First-principles data

formula; symmetry; system; theory; remark; result; expt.
IrRh2Ni2Al5; P4/mmm; -; PBEsol; -; formation energy from the elements -0.88 eV per atom; -
HfMoSb; I4/mmm; -; r2SCAN; -; density of electronic states g(E) within roughly 0.4 eV on either side of the Fermi level 0.284 states/eV per atom; -
MoCo3Ni4 (100) surface; I4/mmm; 6.9 Å slab; PBEsol; doubtful; "density of electronic states g(E) within roughly 0.2 eV on either side of the Fermi level 1.273 states/eV per atom; near-E_F spin polarization -30.59 %; maximum spin magnetic moment on a single atom 1.881 μB"; -
PdSi3P2; P1; -; PET-MAD-S 1.6 (machine-learned potential); -; formation energy from the elements -0.27 eV per atom; -
Mg2SiO4 (010) surface; Fddd; 11.6 Å slab; HSE06; -; calculated bandgap energy 5.42 eV; bulk Mg2SiO4 (forsterite, Pnma): band gap 8.4 eV (single crystal)
inverse Heusler Mn2CoAl; F-43m; Zr substituting for Al, 1 in 8; PBEsol; doubtful: the moment doesn't fit the electron count, so bands are partly filled on this k-mesh; calculated ε(lowest unoccupied) − ε(highest occupied) 0.000 eV; -
Ti8C5; R-3m; chlorine at the carbon position (site 2 of 3), 20% Cl doping; PBEsol+DMFT; -; "largest long-lived d-shell local moment in the paramagnetic state 0.120 μB; largest instantaneous d-shell magnetic moment 1.585 μB"; -
Gd2S3-type Sc2O3 (100) surface; -; 5.6 Å slab; LDA; doubtful: it includes the strain energy of another functional's geometry; specific surface energy 1.25 J m-2; -
Cs4Re6Se13; C2/c; -; HSE06; -; "calculated widest gap in the density of states around E_F 1.867 eV; calculated ε(lowest unoccupied) − ε(highest occupied) 1.867 eV"; -
ordered Mg0.5Zn0.5S (11-20) surface; P3m1; 9.7 Å slab; r2SCAN+rVV10; doubtful: it includes the strain energy of another functional's geometry; specific surface energy 0.65 J m-2; -
GeI2; P-3m1; -; rev-vdW-DF2; -; calculated bandgap energy 1.95 eV; -
CoNi2; I41/amd; (001) surface, 20.7 Å film; PBEsol; -; "density of electronic states g(E) within roughly 0.2 eV on either side of the Fermi level 1.320 states/eV per atom; near-E_F spin polarization -78.27 %; maximum spin magnetic moment on a single atom 1.955 μB"; -
ordered W0.5Mo0.5Pt2; -; film with its surfaces parallel to the (110) planes, thickness ~8 Å, Fe replacing the outermost Mo atoms; PBEsol; -; "average nearest-neighbour interatomic distance 2.626 Å; thickness between the outermost atoms 5.735 Å; shortest interatomic distance between a substituted site and the remainder of the film 2.596 Å"; -
MoRh2 (001) surface; Pnma; 12.3 Å slab; BEEF-vdW; -; work function φ 4.50 eV; -
BaPdSn3; -; (100) film, about 10 Å thick, with Pt for the outermost Pd; HISS+SOC; -; work function φ 3.96 eV; -
Au6In; R-3; -; PBEsol; -; "a 12.23 Å; crystal density 17.43 g/cm³; average nearest-neighbour interatomic distance 2.813 Å; average nearest-neighbor distance around In (CN = 8) 2.888 Å"; -